Simulation summary

With ωB97M-V/SMD//B3LYP-D4 with no outer waters, we obtain for Cu(NH<sub>3</sub>)<sub>4</sub>(H<sub>2</sub>O)<sub>2</sub>²⁺ (aq) (octahedrally coordinated, doublet spin state) a Cu–NH3 Wiberg bond index of 0.23 and a Wiberg bond index between copper and the aqua ligand of 0.05.